Computed values

Task: estimate the DFT-r2SCAN result for F at the Rh(111)/TiN(111) coincidence interface with Ti-terminated TiN (lowest-energy interstitial position, area per solute 1.00 nm², commensurate at 16:13 surface cells, twist angle of 13.9°, in-plane strains of -0.4% and -0.4% in TiN) (remark: not checked against measurements; an idealized interface, with no sites tried inside the TiN).
Answer: energy of the segregated solute minus that of the solute on a substitutional site in bulk Rh -2.27 eV

Task: estimate the unimolecular rate theory on r²SCAN-D4//PBE0-D3(BJ) result for gaseous CF2CCHC(CF2)OH (10 Pa in a N2 background of 100 Pa) (remark: the same calculation in ωB97M-V missed its lab check on main-group rates; faster routes may be missing).
Answer: log10 of an upper bound on the summed rates of all one-step unimolecular decomposition channels in s⁻¹ at 100 °C -28.0, log10 of an upper bound on the summed rates of all one-step unimolecular decomposition channels in s⁻¹ at 200 °C -18.5, log10 of an upper bound on the summed rates of all one-step unimolecular decomposition channels in s⁻¹ at 300 °C -12.4, log10 of an upper bound on the summed rates of all one-step unimolecular decomposition channels in s⁻¹ at 400 °C -8.0 and temperature at which the upper bound on the total single-step unimolecular decomposition rate constant reaches 0.01 s⁻¹ 610 °C

Q: What does CCSD(T)//ωB97X-D3(BJ) give for the gas-phase oxygen atom transfer reaction OsO4 + CO → OsO3 + CO2 (remark: the same calculation in ωB97M-V missed its lab check on transition metals' reaction enthalpies)?
A: The reaction enthalpy ΔHr (298 K) is -93.5 kJ mol⁻¹.

Task: estimate the DFT-PBEsol result for rutile-type TiO2 with 1 substitutional Al on the Ti sublattice and 1 interstitial H per 8-formula-unit cell (pseudomorphic (110) film on SnO2, lowest-energy arrangement identified, space group P1, parent rutile axes, a ≤ b) (remark: not checked against measurements; undoped rutile TiO2 comes out much too soft; includes local shifts around the defects).
Answer: mean Ti polar displacement along the a axis 0.061 Å, mean polar off-centring of titanium along the b axis 0.048 Å and mean polar off-centring of titanium along the c axis 0.100 Å

Q: What does HSE06 on r²SCAN geometries give for a single interstitial Cu atom in a-Si4O5N2 (Fermi level in the centre of the gap) (remark: not checked against measurements; a learned potential made the glass)?
A: The stable charge state q is 1 e.

Q: What does B2GP-PLYP-D3(BJ)//ωB97X-D3(BJ) give for the gas-phase dissociative electron attachment e⁻ + BHI2 → BHI⁻ + I (remark: not checked against measurements)?
A: The thermodynamic threshold energy at 0 K is 2.48 eV.

Task: estimate the r²SCAN+rVV10 result for SF6/fluorinated β-Ga2O3(010) (F_t 2.9 nm⁻², F_br 8.7 nm⁻²) (intact molecule, surface coverage 0.73 nm^-2) (remark: the surface is metastable, as it has a lower form).
Answer: shortest bond length between an F atom of the adsorbate and an Ga atom of the surface 2.48 Å and largest Δr(S–F) upon adsorption 0.048 Å

Task: estimate the DFT-r2SCAN result for an O atom (bonded to 3 Ga at 1.88 to 2.04 Å) in amorphous In-Ga mixed oxide with a molar In-to-Ga ratio of 1:5 (melt-quench model no. 2, without defects) (remark: such values missed their lab check; a learned potential made the glass).
Answer: ¹⁷O QCC (C_Q) 3.68 MHz and EFG asymmetry parameter η 0.62

Q: What does transition-state theory on ωB97M-V//r²SCAN+rVV10 give for the reaction H* + H* → H2(g) (recombinative desorption) at a threefold atom at the trench's edge and the dimer atom that it bears (Ga-H and As-H) on otherwise clean GaAs(001)-β2(2×4) (2.55 nm² cell) (remark: r2SCAN+rVV10 missed its lab check on barriers; a higher saddle may lie on the way)?
A: The log k (base 10, s⁻¹), 400 °C is -0.5, the log k (base 10, s⁻¹), 550 °C is 2.0 and the log k (base 10, s⁻¹), 700 °C is 3.8.

Task: estimate the r²SCAN+rVV10 result for a surface Mo atom (bonded to 10 Mo, and to 2 O and Ru of the adsorbate; 0.2 Å above the adsorbate-free surface's top heavy atom) beside reacted RuO4 (split into ORu (on Mo) and 3 × O (on Mo)) on pristine Mo(110) (0.89 nm⁻² coverage) (remark: other products may be lower).
Answer: smallest bond length d(Mo–Mo) 2.64 Å, Mo-Mo bond length (max) 3.30 Å, minimum substrate–adsorbate bond length d(Mo–O) 2.02 Å, d_max(Mo–O) to the adsorbate 2.09 Å and substrate–adsorbate bond distance d(Mo–Ru) 2.65 Å

Task: estimate the PBE0-D3(BJ)//ωB97X-D3(BJ) result for neutral loss of SH on electron ionization of gaseous Bi(SH)2 (products: Bi(SH)⁺ + SH + 2 e⁻) (remark: not checked against measurements).
Answer: thermodynamic threshold energy at 0 K 9.83 eV

Task: estimate the DFT-r2SCAN result for a Zn atom (bonded to 4 O; 2.47 Å from the defect) at an O vacancy holding two H (charge +2; as one H on metal and a hydroxyl; the missing O was bonded to 1 In, 1 Ga and 2 Zn; nearest metals Ga at 1.8 Å, Zn at 2.1 Å, In at 2.3 Å, Zn at 2.5 Å and Zn at 3.3 Å) in amorphous phase of InGaZnO4 (270 K/ps quench) (remark: such values missed their lab check; a learned potential made the glass).
Answer: electric quadrupole interaction constant C_Q(⁶⁷Zn) -19.5 MHz and EFG asymmetry parameter η 0.45

Q: What does rev-vdW-DF2 give for CH2NH2 adsorbed on the Si-terminated (112) surface of tetragonal MoSi2?
A: The closest C(ads)–Si(surf) contact is 1.96 Å, the closest N(ads)–Si(surf) contact is 2.11 Å, the d_C–H of the adsorbed species is 1.10 Å, the d_C–N of the adsorbed species is 1.49 Å and the d_N–H of the adsorbed species is 1.03 Å.

Task: estimate the harmonic transition-state theory on r²SCAN+rVV10//rev-vdW-DF2 result for the reaction of adsorbed TaI with adsorbed H to give adsorbed Ta and adsorbed HI on the Al-terminated (110) surface of Al3Ta (remark: the same calculation in rev-vdW-DF2 missed its lab check on barriers; a lower minimum lies just before the saddle).
Answer: log10(kf/s⁻¹) at 200 °C, per site at unit coverages -10.5, log10(kf/s⁻¹) at 300 °C, per site at unit coverages -6.2 and log10(kf/s⁻¹) at 400 °C, per site at unit coverages -3.2

Task: estimate the HSE06-D3(BJ)//r²SCAN+rVV10 with a ωB97M-V cluster correction result for the reaction GeCl2(g) + H* → GeHCl2* (insertion in a surface bond) at a surface Ge atom next to Ge on H:Si(001)-2×1 (lateral cell size 2.36 nm²) (remark: not checked against measurements).
Answer: E_act (adsorbed reactants → TS) 1.29 eV, relative energy of the TS (separated reactants = 0) 0.68 eV, backward energy barrier 1.77 eV and overall Ea (max. rise from any state to a later state) 1.29 eV

Task: estimate the RPBE on rescaled r²SCAN geometries result for a free-standing 0.92 nm diameter [2-1-10] nanowire of TaN (space group P-6m2) (18 atoms per repeat, as Ta9N9) (remark: functionals differ widely on its moments; another spin state competes).
Answer: maximum atomic magnetic moment 0.55 Bohr magnetons, algebraically smallest magnetic moment on any atom (largest moment defined as positive) -0.04 Bohr magnetons and sum of local magnetic moments per 18-atom cell 0.90 Bohr magnetons

Q: What does r²SCAN with HSE06 band edges give for the point defect I_Ge in germanium-I (at the chemical-potential limit giving the lowest formation energy, Δμ(I) = -1.06 eV, Δμ(Ge) = 0 eV (elemental references)) (remark: an unsure finite-size correction; not converged with the cell's size; not checked against measurements)?
A: The E_f(q = -1, EF = E_VBM) is 5.79 eV and the E_f(q = -2, EF = E_VBM) is 6.54 eV.

Q: What does harmonic transition-state theory on optB88-vdW//rev-vdW-DF2 give for cyclo[CCHCHCHCH]* → CHCHCHCCH* on Al-terminated RuAl(100) (remark: the same calculation in rev-vdW-DF2 missed its lab check on barriers)?
A: The log₁₀ of the forward rate constant kf (s⁻¹) at 200 °C is -5.2, the log₁₀ of the forward rate constant kf (s⁻¹) at 300 °C is -2.0, the log₁₀ of the forward rate constant kf (s⁻¹) at 400 °C is 0.3 and the decadic logarithm of the backward rate coefficient in s⁻¹ at 300 °C is 4.4.

Q: What does r²SCAN on HSE06 geometries give for Ti on In's site next to a vacancy of In in bixbyite In2O3 (space group Ia-3) (charge -1, spin 1/2, on the In site with 6 O at a mean 2.18 Å and the In site with 6 O at a mean 2.19 Å, about C1 symmetry, nucleus: O with 4 In at 2.17 to 2.25 Å, 2.72 Å from the atom with the most spin) (remark: this charge is never the stable one)?
A: The ¹⁷O nuclear quadrupole coupling e²Qq/h is 1.83 MHz and the local spin population from Voronoi analysis is 0.055 electrons.

Task: estimate the DFT-r2SCAN result for an O atom (bonded to 2 Ga and 1 Zn; 2.45 Å from the defect) at an O vacancy holding two H (charge +2; as one H on metal and a hydroxyl; the missing O was bonded to 1 In and 2 Ga; nearest metals Ga at 2.0 Å, In at 2.0 Å, Ga at 2.5 Å, Zn at 3.5 Å and Ga at 3.5 Å) in non-crystalline In–Ga–Zn oxide with [In]:[Ga]:[Zn] = 2:3:1 (remark: such values missed their lab check; a learned potential made the glass).
Answer: ¹⁷O QCC (C_Q) 5.19 MHz and EFG asymmetry parameter η 0.40

Task: estimate the RPBE//r²SCAN+rVV10 result for 4H-SiC(0001), with one H on each top Si atom, after adsorbing 1.0 HCl per nm² (0.98 nm² cell) (remark: a rebuilt layer, which a real surface needn't reach; on the hexagonally stacked one of this polytype's two terraces; r2SCAN+rVV10 missed its lab check on level shifts).
Answer: vacuum-level shift ΔE_vac from the unmodified surface, with the slab-interior potential as reference 0.07 eV

Task: estimate the r²SCAN+rVV10 result for the reaction H(surface) + 1/2 Cl2(g) → Cl(surface) + 1/2 H2(g) on Cl-exchanged Si(110):H (one H per top Si atom) with 4.8 H per nm² converted to Cl (A = 1.25 nm² per surface cell) (remark: this method missed its lab check on metals).
Answer: mean energy change of the reaction on going from zero to this coverage -1.77 eV

Q: What does r²SCAN+rVV10 give for atomic O adsorbed on α-cristobalite SiO2(101) with 4.9 Cl per nm² (adsorbate density 0.61 nm^-2) (remark: at best metastable, as a reacted form is lower in r2SCAN+rVV10; a bond of the surface opens)?
A: The shortest bond length between an O atom of the adsorbate and an Si atom of the surface is 1.65 Å and the shortest bond length between adsorbate O and surface O is 1.50 Å.

Q: What does DFT-r2SCAN give for the Σ21 (4-21)[11-2] symmetric tilt grain boundary in fcc Rh (remark: not checked against measurements)?
A: The work of separation is 4.01 J m-2.